DFT results

We ran PET-OMat-S (machine-learned potential) on Ca1 Cd2 S1 Se2 [Imm2, #44] (remark: without LO-TO splitting) and found that its highest optical phonon frequency at Γ is 267 cm⁻¹.

We ran r²SCAN on Cd1 Cu2 Sc3 [P4/mmm, #123] and found that its C33 is 115.2 GPa, its C44 is 59.84 GPa, its ν$_{H}$ is 0.284, its longitudinal sound velocity v$_{l}$ (polycrystalline) is 5.064 km/s, its transverse sound velocity v$_{t}$ of the polycrystalline aggregate is 2.780 km/s and its θ$_{D}$ from the mean sound velocity is 348.6 K.

When Co2 Pd3 [C2/m, #12] is calculated with PBEsol+DMFT, the maximum PM-phase persistent d-shell moment is 1.847 μ_B and the maximum short-time (τ = 0) d-shell moment is 1.972 μ_B.

We ran r²SCAN on CdPbF6 [R-3] (remark: doubtful: two programs disagree under PBEsol) and found that its harmonic mean of the directional hole effective masses is 7.285 m0, its C11 is 29.34 GPa, its C12 is 137.8 GPa and its C44 is -68.01 GPa.

When NaSrRhF6 [P312] (+1.6% biaxial strain in the (0001) plane) is calculated with PET-MAD-S 1.6 (machine-learned potential), the cell volume per atom is 15.2 Å³ per atom.

We ran r²SCAN on In4 N1 Sb3 [I222, #23] and found that its average DOS within approximately ±0.2 eV of the Fermi level is 0.428 states/eV per atom.

We ran r²SCAN on Mn2 Ni6 Pd1 [C2/m, #12] and found that its cell volume per atom is 11.8 Å³ per atom.

When InGa3Al2N6 [C222] (-2% biaxial strain in the (001) plane) is calculated with GGA-PBEsol, the cell volume per atom is 11.5 Å³ per atom.